DFT results

crystal & case & functional & remark & result \\
\hline
HfCl$_{4}$ adsorbed on bare α-quartz SiO$_{2}$(0001) with siloxane-bridge termination & coverage 0.70 per nm², intact & HSE06-D3//r2SCAN+rVV10 & not checked against measurements & adsorbate binding energy E$_{b}$ (more negative = stronger binding) -0.56 eV \\
AlMe3 adsorbed on hydroxylated wurtzite ZnO(10-10), with 3.0 terminal OH, 3.0 bridging OH and 3.0 H2O per nm² & coverage 0.75 per nm², intact & RPA@PBEsol//r2SCAN+rVV10 & not checked against measurements; counts from the monomer, though the vapour can be largely dimers; a bond of the surface opens & adsorbate binding energy E$_{b}$ (more negative = stronger binding) -1.30 eV \\
missing Mo atom next to an adsorbed H atom in unsupported monolayer 2H-MoSe$_{2}$ & - & rev-vdW-DF2 & such values missed their lab check & donor level (+/0) above E$_{v}$ 0.09 eV; donor level (+/0) below E$_{c}$ 1.40 eV; absolute (+1/0) transition level (vacuum level = 0) -5.44 eV; acceptor level (0/−) above E$_{v}$ 0.90 eV; acceptor level (0/−) below E$_{c}$ 0.59 eV; absolute (0/-1) transition level (vacuum level = 0) -4.63 eV \\
the gas-phase dissociative electron attachment e⁻ + PCl2(NHMe) → PCl2 + NHMe⁻ & - & CCSD(T)//ωB97X-D3(BJ) & not checked against measurements & thermodynamic energy threshold E$_{thr}$ at 0 K 2.90 eV \\